formula & space group & case & functional & computed band gap [eV] & expt. \\
\hline
η2-AlCu & - & -1.2% uniaxial strain along [001] & PBE & 0.00 & unstrained AlCu (C2/m): band gap = 0 eV (metallic, no gap) \\
ordered Sn₀.₅Ge₀.₂₅Si₀.₂₅ & Pmm2, no. 25 & -0.5% uniaxial strain along [001] & LDA & 0.00 & - \\